DFT results

CdCoS2 [R3m]; HSE06 hybrid DFT; enthalpy of formation: -0.8 eV/atom
NbFe4Al8 [I4/mmm]; r2SCAN meta-GGA; enthalpy of formation: -0.3 eV/atom